Computed values

According to transition-state theory on PBEsol, a single Co adatom on two layers of pseudomorphic Co on Cu(100) (remark: not checked against measurements; the added element's arrangement is assumed; the prefactor is assumed, and may be tenfold off) has a rate per path of exchange with a surface atom (25 °C) of 0.099 s⁻¹, a rate per path of exchange with a surface atom (100 °C) of 53 s⁻¹, a rate per path of exchange with a surface atom (250 °C) of 68000 s⁻¹ and a rate per path of exchange with a surface atom (400 °C) of 3.6e+06 s⁻¹.

At the transition-state theory on RPBE with PBEsol's prefactor level, Ru(10-10) with a single Ru adatom (remark: the same calculation in r2SCAN+rVV10 missed its lab check on barriers; the program warned about an electronic state; functionals disagree on its spin; the slab's magnetism may be an artefact; the prefactor is assumed, and may be tenfold off) shows a rate per path of exchange with a surface atom (25 °C) of 3.8e-16 s⁻¹, a rate per path of exchange with a surface atom (100 °C) of 1.9e-10 s⁻¹, a rate per path of exchange with a surface atom (250 °C) of 0.00058 s⁻¹ and a rate per path of exchange with a surface atom (400 °C) of 2.3 s⁻¹.

At the transition-state theory on RPBE with r2SCAN+rVV10's prefactor level, a single Co adatom on Mo(110) with Ni in a quarter of its top layer (remark: not checked against measurements; the added element's arrangement is assumed; the prefactor is assumed, and may be tenfold off) shows a rate per path of exchange with a surface atom (25 °C) of 0.0092 s⁻¹, a rate per path of exchange with a surface atom (100 °C) of 8.4 s⁻¹, a rate per path of exchange with a surface atom (250 °C) of 20000 s⁻¹ and a rate per path of exchange with a surface atom (400 °C) of 1.5e+06 s⁻¹.

At the transition-state theory on PBEsol with r2SCAN+rVV10's prefactor level, an Al self-adatom on Al(111) with 25 at.% Si in the outermost layer (remark: not checked against measurements; the added element's arrangement is assumed; the prefactor is assumed, and may be tenfold off) shows a rate per path of exchange with a surface atom (25 °C) of 3500 s⁻¹, a rate per path of exchange with a surface atom (100 °C) of 220000 s⁻¹, a rate per path of exchange with a surface atom (250 °C) of 2.6e+07 s⁻¹ and a rate per path of exchange with a surface atom (400 °C) of 3.6e+08 s⁻¹.

According to transition-state theory on r2SCAN+rVV10, a single Cu adatom on W(110) with Ag in a quarter of its top layer (remark: not checked against measurements; the added element's arrangement is assumed; the prefactor is assumed, and may be tenfold off) has a rate per path of exchange with a surface atom (25 °C) of 7600 s⁻¹, a rate per path of exchange with a surface atom (100 °C) of 380000 s⁻¹, a rate per path of exchange with a surface atom (250 °C) of 3.3e+07 s⁻¹ and a rate per path of exchange with a surface atom (400 °C) of 3.9e+08 s⁻¹.

At the transition-state theory on PBEsol with r2SCAN+rVV10's prefactor level, a single Ru adatom on Ta(110) with Ag in a quarter of its top layer (remark: not checked against measurements; the added element's arrangement is assumed; the prefactor is assumed, and may be tenfold off) shows a rate per path of exchange with a surface atom (25 °C) of 2.5e-16 s⁻¹, a rate per path of exchange with a surface atom (100 °C) of 1.1e-10 s⁻¹, a rate per path of exchange with a surface atom (250 °C) of 0.00029 s⁻¹ and a rate per path of exchange with a surface atom (400 °C) of 1.0 s⁻¹.

At the transition-state theory on RPBE level, a single Co adatom on Co(0001) with Bi in a quarter of its top layer (remark: not checked against measurements; the adatom is metastable, as it's lower once it enters or rearranges the surface; the added element's arrangement is assumed; the prefactor is assumed, and may be tenfold off) shows a rate per path of exchange with a surface atom (25 °C) of 1200 s⁻¹, a rate per path of exchange with a surface atom (100 °C) of 88000 s⁻¹, a rate per path of exchange with a surface atom (250 °C) of 1.2e+07 s⁻¹ and a rate per path of exchange with a surface atom (400 °C) of 1.8e+08 s⁻¹.